{"compound": "Pb₆SeS₅(010) surface", "space_group": "C2/m, #12", "system": "19.2 Å thick layer", "method": "optB88-vdW", "ionization energy [eV]": 4.42}